First-principles data

LDA run on P21/c monoclinic phase of ZrO2 with Ge dopants on 3.12% of cation sites and Sn co-dopants on 3.12%, cell and ions relaxed to zero stress, single Zr30GeSnO64 SQS cell (remark: not checked against measurements) finished: average high-frequency dielectric constant ε_∞ = 5.27